[SevenNet-0 (machine-learned potential)] Sc2InGaO6 [Cm], Cm chemical order, 57% hetero-pairs (remark: doubtful: the cells may differ in a second way, such as a distortion that only some of them made, so their differences needn't come from the stated change): energy relative to the Cm order with 29% unlike pairs = -34.12 meV/atom